Compound	Symmetry	System	Functional	Remark	Result
ordered In<sub>1.5</sub>Ga<sub>0.5</sub>B<sub>2</sub>As<sub>3</sub>Sb	P1, #1	-	PBEsol	-	reflectivity at 589 nm 42.73 %; real part of the complex refractive index at 589 nm 4.372; k at 589 nm 1.296; real part of the complex refractive index at 193 nm 1.141; k at 193 nm 2.559
Cu5 V1	P2/m, #10	-	optPBE-vdW	-	reflectivity at 589 nm 62.49 %; real part of the complex refractive index at 589 nm 3.963; k at 589 nm 4.199; real part of the complex refractive index at 193 nm 1.039; k at 193 nm 2.035
TiSn3S6Se2	R-3m	Cl substituting for Se, 1 in 4	r²SCAN	-	reflectivity at 589 nm 26.02 %; real part of the complex refractive index at 589 nm 2.873; k at 589 nm 0.731; real part of the complex refractive index at 193 nm 2.095; k at 193 nm 2.064
Ge3 Mo1 Nb1 Si1	Amm2, #38	-	revTPSS	-	reflectivity at 589 nm 55.87 %; real part of the complex refractive index at 589 nm 4.804; k at 589 nm 3.139; real part of the complex refractive index at 193 nm 1.890; k at 193 nm 3.859
ordered In<sub>0.5</sub>Ga<sub>1.5</sub>B<sub>2</sub>As<sub>3</sub>Sb	P1, #1	-	r²SCAN	-	reflectivity at 589 nm 37.11 %; real part of the complex refractive index at 589 nm 4.081; k at 589 nm 0.374; real part of the complex refractive index at 193 nm 1.379; k at 193 nm 2.844
C1 Mo1 N1 Ta1	P-3m1, #164	Ta<sub>Mo</sub><sup>0</sup> center, supercell of 32 atoms	r²SCAN	-	reflectivity at 589 nm 54.96 %; real part of the complex refractive index at 589 nm 3.540; k at 589 nm 3.290; real part of the complex refractive index at 193 nm 2.067; k at 193 nm 1.886
Bi1 Ga1 Sn6	P4/mmm, #123	-	r²SCAN	-	reflectivity at 589 nm 83.20 %; real part of the complex refractive index at 589 nm 2.098; k at 589 nm 6.351; real part of the complex refractive index at 193 nm 0.193; k at 193 nm 2.098
NiCdF6	R-3	Ag substituting for Cd, 1 in 4	vdW-DF2	-	reflectivity at 589 nm 21.11 %; real part of the complex refractive index at 589 nm 2.195; k at 589 nm 0.960; real part of the complex refractive index at 193 nm 1.172; k at 193 nm 0.447
ordered CuInSe<sub>1.25</sub>S<sub>0.75</sub>	Imm2, #44	-	PBEsol	-	reflectivity at 589 nm 28.64 %; real part of the complex refractive index at 589 nm 2.961; k at 589 nm 0.953; real part of the complex refractive index at 193 nm 1.915; k at 193 nm 1.787
Ag3 Al1 O6 Sc2	C2/m, #12	-	HSE06+BSE	-	reflectivity at 589 nm 18.32 %; real part of the complex refractive index at 589 nm 2.496
S1 Sn1 Te1	Pmc2<sub>1</sub>, #26	-	r²SCAN+D3(BJ)	-	reflectivity at 589 nm 34.93 %; real part of the complex refractive index at 589 nm 3.506; k at 589 nm 1.117; real part of the complex refractive index at 193 nm 1.459; k at 193 nm 2.467
Al3 Hf2 Pt3 Zr1	Amm2, #38	-	MS2	doubtful: the cells may differ in a second way, such as a distortion that only some of them made, so their differences needn't come from the stated change	reflectivity at 589 nm 54.31 %; real part of the complex refractive index at 589 nm 3.412; k at 589 nm 3.225; real part of the complex refractive index at 193 nm 1.646; k at 193 nm 2.280
BN	F-43m	F substituting for N, 1 in 16	SCAN	-	reflectivity at 589 nm 25.75 %; real part of the complex refractive index at 589 nm 1.057; k at 589 nm 1.210; real part of the complex refractive index at 193 nm 2.199; k at 193 nm 0.057
Ca1 Cu1 O4 Pt1	Imma, #74	Ag<sub>Cu</sub> center, 1 out of 4	r²SCAN	doubtful: the moment doesn't fit the electron count, so bands are partly filled on this k-mesh	reflectivity at 589 nm 20.59 %; real part of the complex refractive index at 589 nm 2.614; k at 589 nm 0.325; real part of the complex refractive index at 193 nm 2.203; k at 193 nm 1.264
Re1 S2 Se2 W1	Cm, #8	-	r²SCAN+D3(BJ)	-	reflectivity at 589 nm 32.37 %; real part of the complex refractive index at 589 nm 3.499; k at 589 nm 0.673; real part of the complex refractive index at 193 nm 2.007; k at 193 nm 2.322
Br6 Li2 Ru1	R-3, #148	-	HLE16	-	reflectivity at 589 nm 23.19 %; real part of the complex refractive index at 589 nm 2.587; k at 589 nm 0.779; real part of the complex refractive index at 193 nm 1.458; k at 193 nm 0.000
B4 V1 Zr1	P6/mmm, #191	-	revTPSS	-	reflectivity at 589 nm 50.67 %; real part of the complex refractive index at 589 nm 2.705; k at 589 nm 2.865; real part of the complex refractive index at 193 nm 2.331; k at 193 nm 1.756
Cu4 Gd1 In1	F-43m, #216	Hf<sub>Gd</sub> center, 1 out of 4	PBEsol	-	reflectivity at 589 nm 68.25 %; real part of the complex refractive index at 589 nm 3.351; k at 589 nm 4.825; real part of the complex refractive index at 193 nm 0.898; k at 193 nm 2.097
SnGe2Si2C	Cm	-	r²SCAN	-	reflectivity at 589 nm 38.10 %; real part of the complex refractive index at 589 nm 4.105; k at 589 nm 0.683; real part of the complex refractive index at 193 nm 1.218; k at 193 nm 2.832
kesterite copper zinc germanium sulfide	I-4	point defect In_Cu (site 1 of 2), 1 in 8	r²SCAN	-	reflectivity at 589 nm 24.78 %; real part of the complex refractive index at 589 nm 2.806; k at 589 nm 0.660; real part of the complex refractive index at 193 nm 2.616; k at 193 nm 1.723
ordered KAlSe<sub>1.5</sub>S<sub>0.5</sub>	P1, #1	-	HSE06+BSE	-	reflectivity at 589 nm 14.08 %; real part of the complex refractive index at 589 nm 2.201
Ba2 Nb1 O6 Sn1	Fm-3m, #225	-	PBEsol	-	reflectivity at 589 nm 12.77 %; real part of the complex refractive index at 589 nm 2.108; k at 589 nm 0.083; real part of the complex refractive index at 193 nm 1.827; k at 193 nm 0.838
ordered LiCl<sub>0.75</sub>Br<sub>0.25</sub>	Pm-3m, #221	Pb<sub>Li</sub> center (next to 6 Cl), 1 out of 32	r²SCAN	-	reflectivity at 589 nm 9.141 %; real part of the complex refractive index at 589 nm 1.866; k at 589 nm 0.019; real part of the complex refractive index at 193 nm 2.110; k at 193 nm 0.237
Hf2TiIr2PdZnIn2	Amm2	-	r²SCAN	-	reflectivity at 589 nm 55.19 %; real part of the complex refractive index at 589 nm 3.558; k at 589 nm 3.315; real part of the complex refractive index at 193 nm 1.544; k at 193 nm 2.209